First-principles data

With DFT (PBEsol), we obtain for Li2Cr3SeO8 (space group R-3m) an E_form of -1.80 eV/atom.
Calculations on Ag2CoSn (space group Pm) (spins alternating (010) planes) with WC (remark: doubtful: it includes the strain energy of another functional's geometry) yield an energy relative to the ferromagnetically initialized state of -11.34 meV per Co atom.